## AlK2O2F [P-3m1]
hybrid DFT (HSE06) results
bulk modulus B0: 98 GPa

## TiCu2Sb [P4/mmm]
HISS results
bulk modulus B0: 126 GPa